crystal; space group; theory; maximum spin magnetic moment on a single atom [μB]
Nb2Mn3O8; C2/c, #15; PBE+U; 4.570